HfTiCN in #156, (1,1) superlattice | LDA | calculated band gap: 0.00 eV
InSbSe₂Te, 2D form, 2L, θ = 180°, Te atop Se | HSE06 | calculated smallest direct gap: 0.719 eV
LaYCF in #166, (4,4) superlattice | GGA-PBEsol (remark: doubtful: the k-mesh, or the interpolation on it, may be too coarse) | density of states within about 0.4 eV of the Fermi level: 0.368 states/eV per atom
LaLuY₂O₆ in #156, (2,2) superlattice | GGA-PBE | density: 6.876 g/cm³ | mean distance to the nearest neighbour: 2.305 Å | lattice constant a: 3.717 Å | lattice constant c: 23.72 Å | mean distance from La to its 7 nearest neighbours: 2.486 Å | mean distance from Lu to its 7 nearest neighbours: 2.359 Å
CoNiSi₂Ge₂ in #99, (1,1) superlattice | PET-OMat-S (machine-learned potential) | shear modulus (Hill average): 38.38 GPa | Young's modulus (Hill average): 104.9 GPa | highest zone-centre vibration of the computed cell: 327.7 cm⁻¹
Hf2GeSiS2 in P-4m2 | PET-OMat-S (machine-learned potential) | bulk modulus: 128 GPa
BaSrMnWO6 in F-43m, 1 + 1 superlattice | RPBE (remark: doubtful: it includes the strain energy of another functional's geometry) | formation energy: -2.27 eV/atom
InSe, 2D form, 2L, parallel, top-layer Se over bottom-layer In | rev-vdW-DF2 | ionization potential: 5.86 eV
InGaSeTe, 2D form, 2L, θ = 180°, Se-over-hollow registry | HSE06@PBE | calculated smallest direct gap: 1.643 eV
HfNbCN in #160, (2,2) superlattice | MACE-MPA-0 (machine-learned potential) | volume: 11.6 Å³/atom
ordered PbGe₀.₅Si₀.₅ in #115 | SevenNet-0 (machine-learned potential) | formation energy: 0.46 eV/atom
Zr₂S₂TeSe in #156 | PBE+D3(BJ) | formation energy: -1.40 eV/atom
In₂Ga₂SSe₃ in #156 | rVV10 | hole mass (harmonic mean over directions): 0.123 m_e
Sn₂Ge₂SSe₃ in #6, (4,4) superlattice | rev-vdW-DF2 | density: 5.433 g/cm³ | mean distance to the nearest neighbour: 2.626 Å | lattice constant a: 4.415 Å | lattice constant b: 3.997 Å | lattice constant c: 22.57 Å | β of the conventional cell: 90.17 °
wurtzite ZnO in P63mc | GGA-PBE | calculated band gap: 0.72 eV [observed: band gap 3.44 eV (0 K)]
AuBiNCl in R3m | rSCAN | density of states within about 0.4 eV of the Fermi level: 0.570 states/eV per atom